Formula & Case & Method & Remark & E$_a$,fwd [eV] & Activation energy for the reverse reaction, E$_a$,r [eV] & Reaction energy (negative = exothermic) [eV] \\
\hline
near-interface V_O for SiO$_2$ on the polar c-plane faces of 4H-SiC & 0.9 Å into the amorphous SiO2 from interface 1, the Si face, (0001), of 4H-SiC against SiO2, total charge 0, reaction: Si-Si + H2 → Si-H + H-Si & r²SCAN+rVV10 & one path at one site in one model; may include a change elsewhere in the stack; not checked against measurements & 1.48 & 2.28 & -0.80 \\